DFT results

Crystal; Symmetry; Method; Result
ZnFeO(PO4); Cc; r2SCAN+U; "electron density-of-states effective mass 23 m_0; conduction-band effective DOS at room temperature 2.8e+21 cm^-3; separation between the lowest conduction band and the next one of the same spin 0.00 eV; effective mass of a hole (m*h) 2.0 m_0; valence-band density-of-states effective mass 4.7 m_0; hole effective density of states (Nv) at room temperature 2.6e+20 cm^-3"
RaZrV2O8; P-3m1; r²SCAN; "electron density-of-states effective mass 2.2 m_0; conduction-band effective DOS at room temperature 8.4e+19 cm^-3; energy difference between the first and second conduction bands 0.00 eV; effective mass of a hole (m*h) 2.3 m_0; valence-band density-of-states effective mass 4.0 m_0; hole effective density of states (Nv) at room temperature 2e+20 cm^-3"
TlRb₄Cl₅; I4/m, tetragonal; r2SCAN+rVV10; "electron density-of-states effective mass 5.6 m_0; conduction-band effective DOS at room temperature 3.3e+20 cm^-3; energy difference between the first and second conduction bands 0.39 eV; effective mass of a hole (m*h) 1.3 m_0; valence-band density-of-states effective mass 5.7 m_0; hole effective density of states (Nv) at room temperature 3.4e+20 cm^-3"
HfAg₃TlS₄; P4̄3m, cubic; r2SCAN+rVV10; "electron density-of-states effective mass 0.98 m_0; conduction-band effective DOS at room temperature 2.4e+19 cm^-3; energy difference between the first and second conduction bands 0.72 eV; effective mass of a hole (m*h) 0.91 m_0; valence-band density-of-states effective mass 2.5 m_0; hole effective density of states (Nv) at room temperature 9.7e+19 cm^-3"
EuBaH₂Br₂; P4mm, tetragonal; r²SCAN; "electron density-of-states effective mass 0.57 m_0; conduction-band effective DOS at room temperature 1.1e+19 cm^-3; separation between the lowest conduction band and the next one of the same spin 0.73 eV; splitting between the top valence band and the next same-spin band 0.00 eV"
BeBaF₄; Pnma, orthorhombic; r²SCAN; "electron density-of-states effective mass 0.54 m_0; conduction-band effective DOS at room temperature 1e+19 cm^-3; energy difference between the first and second conduction bands 0.69 eV; effective mass of a hole (m*h) 16 m_0; valence-band density-of-states effective mass 20 m_0; hole effective density of states (Nv) at room temperature 2.2e+21 cm^-3"
C₂₄H₃₂Br₂N₄O₆; P1̄, triclinic; r2SCAN+rVV10; "electron density-of-states effective mass 7.7 m_0; conduction-band effective DOS at room temperature 5.3e+20 cm^-3; energy difference between the first and second conduction bands 0.03 eV; effective mass of a hole (m*h) 6.0 m_0; valence-band density-of-states effective mass 6.1 m_0; hole effective density of states (Nv) at room temperature 3.8e+20 cm^-3"
Hg₃RbCs₂F₁₂; C2, monoclinic; r²SCAN; "electron density-of-states effective mass 5.1 m_0; conduction-band effective DOS at room temperature 2.9e+20 cm^-3; separation between the lowest conduction band and the next one of the same spin 0.07 eV; effective mass of a hole (m*h) 5.4 m_0; valence-band density-of-states effective mass 7.1 m_0; hole effective density of states (Nv) at room temperature 4.8e+20 cm^-3"
CsLi2SeBr; I4mm; r2SCAN+rVV10; "electron density-of-states effective mass 0.60 m_0; conduction-band effective DOS at room temperature 1.2e+19 cm^-3; energy difference between the first and second conduction bands 0.52 eV; effective mass of a hole (m*h) 3.3 m_0; valence-band density-of-states effective mass 13 m_0; hole effective density of states (Nv) at room temperature 1.1e+21 cm^-3"
La3Fe4CmO12; Pm; r2SCAN+U; "electron density-of-states effective mass 10 m_0; conduction-band effective DOS at room temperature 7.9e+20 cm^-3; separation between the lowest conduction band and the next one of the same spin 0.00 eV; ΔE from CBM to opposite-spin CBM 0.01 eV; effective mass of a hole (m*h) 1.7 m_0; valence-band density-of-states effective mass 1.6 m_0"
Sr2ZnWO6; P21/c; r²SCAN; "electron density-of-states effective mass 3.4 m_0; conduction-band effective DOS at room temperature 1.6e+20 cm^-3; energy difference between the first and second conduction bands 0.00 eV; effective mass of a hole (m*h) 1.1 m_0; valence-band density-of-states effective mass 3.8 m_0; hole effective density of states (Nv) at room temperature 1.9e+20 cm^-3"
cubic RuO₄; -; r2SCAN+rVV10; "electron density-of-states effective mass 4.0 m_0; conduction-band effective DOS at room temperature 2e+20 cm^-3; energy difference between the first and second conduction bands 0.00 eV; effective mass of a hole (m*h) 5.7 m_0; valence-band density-of-states effective mass 9.4 m_0; hole effective density of states (Nv) at room temperature 7.2e+20 cm^-3"
C₈H₈N₈O₇; P1̄, triclinic; r2SCAN+rVV10; "electron density-of-states effective mass 11 m_0; conduction-band effective DOS at room temperature 9.7e+20 cm^-3; energy difference between the first and second conduction bands 0.00 eV; effective mass of a hole (m*h) 22 m_0; valence-band density-of-states effective mass 12 m_0; hole effective density of states (Nv) at room temperature 9.8e+20 cm^-3"
Cr₃Sr₅F₁₉; P1, triclinic; r2SCAN+U; "electron density-of-states effective mass 4.2 m_0; conduction-band effective DOS at room temperature 2.1e+20 cm^-3; separation between the lowest conduction band and the next one of the same spin 1.01 eV; ΔE from CBM to opposite-spin CBM 1.26 eV; valence-band density-of-states effective mass 23 m_0; hole effective density of states (Nv) at room temperature 2.7e+21 cm^-3"
C₁₄H₄N₂O₈Zn₂; P4₂/mnm, tetragonal; r2SCAN+rVV10; "electron density-of-states effective mass 14 m_0; conduction-band effective DOS at room temperature 1.3e+21 cm^-3; energy difference between the first and second conduction bands 0.00 eV; effective mass of a hole (m*h) 11 m_0; valence-band density-of-states effective mass 14 m_0; hole effective density of states (Nv) at room temperature 1.3e+21 cm^-3"
Li6Nd(BO3)3; P21/c; r²SCAN; "electron density-of-states effective mass 0.74 m_0; conduction-band effective DOS at room temperature 1.6e+19 cm^-3; energy difference between the first and second conduction bands 0.06 eV; effective mass of a hole (m*h) 2.3 m_0; valence-band density-of-states effective mass 2.5 m_0; hole effective density of states (Nv) at room temperature 9.8e+19 cm^-3"